polar Pca2₁ phase of HfO2 with 12.5 cat.% In and 12.5 cat.% Ta, zero stress, single Hf24In4Ta4O64 SQS cell, homogeneous polarization switching with polar and spacer layers interchanged
functional: r²SCAN+rVV10
remark: this method missed its lab check; real films switch at far lower fields
intrinsic switching field from the maximum slope of the energy path, forward: 14.7 MV/cm
intrinsic coercive field from the maximum slope of the switching path, backward: 13.7 MV/cm

Al2O3(0001) (α phase, clean surface), ordered monolayer of the phosphonic acid C12H27O3P (R-PO(OH)2 → RPO3H* + H*, R = dodecyl, H* on a surface anion), grafting density 2.56 molecules/nm², 1 per simulation cell
functional: r²SCAN+rVV10 on rev-vdW-DF2 geometries
remark: this kind of calculation missed its lab check; such changes were mostly too negative; protons moved, so the layer isn't quite the equation's product; includes a rearrangement of the surface
work function shift relative to the uncoated surface, from the vacuum potential step in the absence of band bending: -0.26 eV

alpha-GaN, antisite gallium on the nitrogen sublattice (GaN), charge -1, spin 1/2, about Cs symmetry, nucleus: Ga with 4 N at 1.92 to 1.96 Å, 4.99 Å from the atom with the most spin, mean of 2 alike
functional: PBEsol on HSE06 geometries
⁶⁹Ga quadrupole coupling constant: 5.63 MHz
N↑ − N↓ in the atom's Voronoi cell: 0.008 electrons

organosilicate glass (SiCOH) with CH3/Si = 1 (Si22C22O33H66 model), reaction Si-CH3 + H2 → Si-H + CH4 of one molecule with one Si-CH3 bond, single typical site: bond length 1.84 Å, Si under attack with 3 O and 1 C neighbors, departing C with 3 H and 1 Si neighbors and angles to the bond of 110°, 111° and 113°
functional: rev-vdW-DF2 on r²SCAN+rVV10 geometries
remark: not checked against measurements; the glass is a bond-switching model
energy of the pre-reaction complex relative to the gas-phase molecule and the bare glass: 0.01 eV

hexagonal Lu5Pb3 [P63/mcm], after r2SCAN structural relaxation
functional: LAK + Boltzmann transport with a constant mean free path
remark: the same calculation in r2SCAN missed its lab check
ordinary RH at 295 K (H ∥ a, low-field limit, negative if electron-like): -8.91 ×10⁻¹⁰ m³/C
ordinary weak-field Hall coefficient at 295 K with the field along the c axis (negative for electron-like carriers): -1.50 ×10⁻¹⁰ m³/C
orientationally averaged weak-field ordinary Hall coefficient at 295 K: -6.44 ×10⁻¹⁰ m³/C

the gas-phase dissociation HfI2 → HfI + I
functional: B2GP-PLYP-D3(BJ)//ωB97X-D3(BJ)
remark: not checked against measurements; includes a large, rough spin-orbit shift; spin-contaminated
bond dissociation energy at 0 K: 3.93 eV

m-HfO2, carbon in an interstitial position (C_{i}), total magnetic moment 1 μB for q = +3 and 0 μB for q = +2, metastable configuration at q = +2
functional: DFT (r2SCAN)
remark: one charge is never the lowest (negative U)
total mass-weighted distortion ΔQ (+3/+2): 3.20 amu^½ Å
maximum ionic displacement between the +3 and +2 charge states: 0.32 angstrom

clean Ru(0001) surface, reaction RuO4 → RuO3* + O* at a full inhibitor layer of trimethoxy(propyl)silane (bound by Si(nPr)(OMe)3 → SiC6H15O3* + ½ H2; 1.9 per nm²), slab cell with a surface area of 1.57 nm²
functional: r²SCAN+rVV10
remark: not checked against measurements
energy change of reaction from isolated reactants to adsorbed products: -4.87 eV

tetragonal MoSi2 [I4/mmm], titanium on the silicon site (TiSi)
functional: DFT (r2SCAN)
q_Bader(Ti): 1.32 e
Ti magnetic moment: 0.0 μB
relaxation volume: 5.4 Å3
minimum Ti-Si distance: 2.61 angstrom
minimum Ti-Mo distance: 2.64 angstrom

gas-phase dissociation Mo(MeCp)2 → Mo(MeCp) + MeCp
functional: PBE0-D3(BJ)//ωB97X-D3(BJ)
remark: not checked against measurements
bond dissociation energy at 0 K: 5.36 eV

CsCl-type AuZn
functional: DFT-PBEsol
remark: not checked against measurements; the lattice has imaginary phonons at 295 K in one or more functionals
specific Sharvin conductance, (001) plane: 0.928 ×10¹⁵ S/m²
specific Sharvin conductance, (110) plane: 0.906 ×10¹⁵ S/m²
specific Sharvin conductance, (111) plane: 0.941 ×10¹⁵ S/m²
ballistic conductance per area, mean over all planes: 0.920 ×10¹⁵ S/m²

non-crystalline SiO2 with 4.1 surface OH groups per square nanometer, HfCl4 adsorbed on a full inhibitor layer of bis(dimethylamino)dimethylsilane (bound by SiMe2(NMe2)2 + H* → SiC4H12N* + C2H7N; 2.1 per nm²), less one molecule per cell,, A = 1.45 nm², P = 10 Pa
functional: transition-state theory on optB88-vdW//r²SCAN+rVV10
remark: not checked against measurements; one patch of a glass that a learned potential made; the reference layer relaxed to a lower form; the slab has a lower form; with estimated vibrations
common logarithm of the fraction of sites occupied by the intact molecule at equilibrium at 250 °C, disregarding reactions: -3.5